Simulation summary

crystal; symmetry; system; theory; electron effective mass m* [m₀]
Zn2CdPb4STe6; Cm; on the lattice of Zn2CdHg4STe6; DFT (r2SCAN); 0.37
InKCl3; #146; -; WC; 0.53